First-principles data

La₂Sc₂HfZrPt₄ [C222, No. 21]
functional: r²SCAN
N(E) within ~0.4 eV of EF: 0.810 states/eV per atom
isotropic shear modulus μ (Hill approximation): 27.81 GPa
modulus of elasticity (Hill average): 77.05 GPa
excess enthalpy over a mechanical mixture of I4̄m2 LaScHfPt₂ and I4̄m2 LaScZrPt₂: -0.659 meV atom⁻¹
ν (Hill average): 0.385
aggregate compressional wave velocity VP: 3.816 km s⁻¹

CoAg₂Al₂ [I4mm, No. 107]
functional: LDA
N(E) within ~0.4 eV of EF: 0.538 states/eV per atom
DOS spin polarization near EF: -6.89 %
max. atomic spin moment ms: 0.361 μ_B

delta′-dititanium nitride, W_Ti defect, 1 out of 20
functional: HSE06
N(E) within ~0.4 eV of EF: 0.341 states/eV per atom

Ti₂GaC MAX phase [P6₃/mmc, No. 194], vanadium-for-gallium substitution, with 12.5% vanadium
functional: PBEsol
N(E) within ~0.4 eV of EF: 0.517 states/eV per atom
DOS spin polarization near EF: 7.11 %
total magnetic moment per cell: 1.946 μ_B
max. atomic spin moment ms: 1.409 μ_B

YGa5Al [P4/mmm], neutral Ga-on-Y antisite, 28-atom cell
functional: PBEsol
N(E) within ~0.4 eV of EF: 0.396 states/eV per atom

Ca₂CoC₂N₂ [C2/c, No. 15], Mn_Co defect, 1 out of 4
functional: r²SCAN
N(E) within ~0.4 eV of EF: 0.158 states/eV per atom
DOS spin polarization near EF: 47.52 %
total magnetic moment per cell: 1.997 μ_B
max. atomic spin moment ms: 0.522 μ_B

TiVRu [I4mm, No. 107]
functional: PBEsol
N(E) within ~0.4 eV of EF: 0.537 states/eV per atom

D022 vanadium trialuminide [I4/mmm, No. 139]
functional: optB86b-vdW
remark: doubtful: the average over energy may be far from the value at the Fermi level itself, and can even change the other way
N(E) within ~0.4 eV of EF: 0.290 states/eV per atom

Fe2Pd3Ni7 [Cmmm]
functional: HSE06
N(E) within ~0.4 eV of EF: 0.263 states/eV per atom
DOS spin polarization near EF: -19.42 %
max. atomic spin moment ms: 3.593 μ_B

BaCaZnIn [F-43m], neutral Ba-on-Ca antisite, 32-atom cell
functional: r²SCAN
N(E) within ~0.4 eV of EF: 0.694 states/eV per atom

HfNbTe4 [P-3m1], neutral Nb vacancy, 24-atom cell
functional: r²SCAN+rVV10
N(E) within ~0.4 eV of EF: 0.430 states/eV per atom

Ni₃Ge₂ [P2/c, No. 13], Ga_Ge defect (6-fold site), 1 out of 12
functional: LDA
N(E) within ~0.4 eV of EF: 0.503 states/eV per atom

Ca₂Au₃InAl₄ [P4̄m2, No. 115], Ge_In defect, 1 out of 4
functional: PBEsol
N(E) within ~0.4 eV of EF: 0.398 states/eV per atom

TaIrCuNi₃ [R3m, No. 160]
functional: PBEsol
N(E) within ~0.4 eV of EF: 0.953 states/eV per atom
highest zone-center phonon frequency of the computed cell: 436.3 1/cm
excess enthalpy over a mechanical mixture of F4̄3m TaIrCu₄ and F4̄3m TaIrNi₄: 11.40 meV atom⁻¹

MgTiPdIn [P4mm], Co substituting for Pd, 25% Co
functional: r²SCAN
N(E) within ~0.4 eV of EF: 0.605 states/eV per atom

Fe₄AlSi₃ [P4/mmm, No. 123], In_Al defect, 1 out of 4
functional: r²SCAN+SOC
N(E) within ~0.4 eV of EF: 0.451 states/eV per atom

Ca₃Cu₂ [P4/mbm, No. 127], Sc_Ca defect (6-fold site), 1 out of 18
functional: r²SCAN
N(E) within ~0.4 eV of EF: 0.674 states/eV per atom

Sc5Ga3 [C2/m], Lu substituting for Sc (site 3 of 4), 1 in 20
functional: BLYP
N(E) within ~0.4 eV of EF: 0.962 states/eV per atom

LaMn₂Rh₃ [P6/mmm, No. 191], neutral v_Mn defect, supercell of 36 atoms
functional: r²SCAN
N(E) within ~0.4 eV of EF: 0.717 states/eV per atom
DOS spin polarization near EF: 8.63 %
total magnetic moment per cell: 42.15 μ_B
max. atomic spin moment ms: 3.806 μ_B

NbW3CoNi3Ge4 [Pm]
functional: PBEsol
N(E) within ~0.4 eV of EF: 0.567 states/eV per atom
excess enthalpy over a mechanical mixture of Pm NbW₃Ni₄Ge₄ and Pm NbW₃Co₄Ge₄: 6.320 meV atom⁻¹

Ca₃PtGa₃Sn₂ [P31m, No. 157], Bi_Sn defect, 1 out of 6
functional: HISS
N(E) within ~0.4 eV of EF: 0.215 states/eV per atom

Ti₅As₂S [Pbam, No. 55]
functional: BEEF-vdW
N(E) within ~0.4 eV of EF: 0.792 states/eV per atom

LiMn₃S₄F₂ [P3̄m1, No. 164], Se_S defect (3-fold site), 1 out of 12
functional: HSE06
N(E) within ~0.4 eV of EF: 0.151 states/eV per atom
DOS spin polarization near EF: 99.59 %
total magnetic moment per cell: 36 μ_B
max. atomic spin moment ms: 4.314 μ_B

delta-AuSn, Ti_Sn defect, 1 out of 16
functional: PBEsol
N(E) within ~0.4 eV of EF: 0.447 states/eV per atom
DOS spin polarization near EF: 10.10 %
total magnetic moment per cell: 0.988 μ_B
max. atomic spin moment ms: 0.657 μ_B